Formula & Space group & Case & Method & Result \\
\hline
InMoHf2 & No. 123 & (110) surface plane, film 7.2 angstroms in thickness & r2SCAN & mean distance to the nearest neighbour 2.851 Å; distance between the film's outermost nuclei 5.281 Å; shortest distance between two atoms 2.777 Å \\
La2Ir3AgSb4 & C222 & - & r2SCAN & lattice constant a 6.561 Å; lattice constant b 6.574 Å; lattice constant c 10.46 Å \\
Cr2LaSi2C & No. 123 & Sb atom occupying a Cr lattice site (Sb_Cr), 1/8 substitution & PBEsol+DMFT & largest lasting moment of a d shell in the paramagnet 0.706 μB; largest instantaneous moment of a d shell 2.047 μB \\
Zn2HgTe3 & No. 119 & - & HSE12 & computed smallest direct gap 1.521 eV; hole mass (harmonic mean over directions) 0.203 m_e \\
CuPt2 & No. 63 & (001) surface plane, film 9.7 angstroms in thickness & TM & density of states within about 0.2 eV of the Fermi level 1.026 states/eV per atom \\
TiSnS2Se2 & No. 2 & - & rev-vdW-DF2 & volume 22.6 Å³ per atom \\
Al3InN2As2 & No. 156 & (11-20) surface plane, film 7.3 angstroms in thickness & LDA & ionization energy 5.11 eV \\
Ga2Cu3NiHf2 & No. 156 & neutral Cu-on-Ga antisite (Cu_Ga) (next to 6 Cu), 32 atoms per supercell & rev-vdW-DF2 & density of states within about 0.4 eV of the Fermi level 0.490 states/eV per atom \\